Simulation summary

Co(CO)3 adsorbed on Co(0001) | rev-vdW-DF2 (remark: this method missed its lab check; a ligand is bound by another atom than usual) | formation energy taking Co(s), CH4(g), H2O(g) and H2(g) as the reference states 3.96 eV
OH-terminated amorphous TiO2 (4.1 OH nm⁻²), reaction [C5H5N]H* + Ru(EtCp)2 → [C5H5N]Ru(EtCp)* + EtCpH (Ru(EtCp)2 = bis(ethylcyclopentadienyl)ruthenium) at a full inhibitor layer of pyridine (bound by pyridine + H* → C5H6N*; 1.4 per nm²), 1.46 nm² cell | r2SCAN+rVV10 (remark: one patch of a glass that a learned potential made; the reference layer relaxed to a lower form) | r‡(H–C) for the reacting atoms 1.33 Å | r‡(Ru–N) for the reacting atoms 2.22 Å | r‡(N–H) for the reacting atoms 1.35 Å | reacting Ru-C distance at the transition state, shortest of 5 2.18 Å | d(Ru–C)_TS, longest of 5 reacting pairs 3.17 Å
Cu adsorbed on free-standing single-layer 2H-MoTe2 | HSE06 hybrid DFT (remark: the same atoms are lower as another defect; not checked against measurements) | neutral defect formation energy referenced to fcc Cu 2.03 eV
polar o-phase (Pca21) Hf0.5Zr0.5O2(001) with RuAl(110) top and bottom contacts shorted together, 6 cation planes thick, ordered alloy, CsCl-type RuAl strained to fit the film, abrupt single-domain model, polarization counted from cubic fluorite | LDA on r2SCAN+rVV10 geometries (remark: not checked against measurements; the film is so thin that its interfaces distort its middle) | out-of-plane electric field E_film (negative if opposed to the polarization P) -0.7 MV/cm
elementary step Al(CH3)3* + RuCl4* → Al(CH3)3Cl* + RuCl3* on Al-terminated RuAl(100) | harmonic transition-state theory on RPBE//rev-vdW-DF2 (remark: close to its periodic image, so may depend on the cell's size; further bonds break past the saddle) | 200 °C forward rate constant per site at unit coverages, log10(k/s⁻¹) 1.5 | 300 °C forward rate constant per site at unit coverages, log10(k/s⁻¹) 3.4 | 400 °C forward rate constant per site at unit coverages, log10(k/s⁻¹) 4.7
tetragonal (P42/nmc) ZrO2, clamped to the polar phase's (011) plane at 0% biaxial strain, in its own lowest orientation | r2SCAN+rVV10 | mean BEC of Zr 5.43 e | mean BEC of O -2.72 e
HCO* → CO* + H* on Rh(211) | rev-vdW-DF2 (remark: not checked against measurements) | reaction energy at infinite separation of the adsorbed species -0.99 eV
reaction MoO(OH)Br2* + H* → MoOBr2* + H2O* on the Mo(111) surface | r2SCAN+rVV10//rev-vdW-DF2 (remark: the same calculation in rev-vdW-DF2 missed its lab check; the barrier may be far too high, as the path may not begin at the reactant's lowest pose; only an estimate, as no saddle converged; further bonds break past the saddle) | barrier height from the separately adsorbed reactants 1.36 eV